{"compound": "luzonite Ga0.75Al0.25As", "system": "K at the Ga position (KGa), an ordered alloy", "method": "DD-RSH-CAM", "d_NN(K–As) at q = +1 [angstrom]": 2.93, "potassium displacement from the lattice site in the +1 charge state [angstrom]": 1.05, "d_NN(K–As) at q = 0 [angstrom]": 2.87, "potassium displacement from the lattice site in the 0 charge state [angstrom]": 0.87, "d_NN(K–As) at q = -1 [angstrom]": 2.85, "potassium displacement from the lattice site in the -1 charge state [angstrom]": 0.93}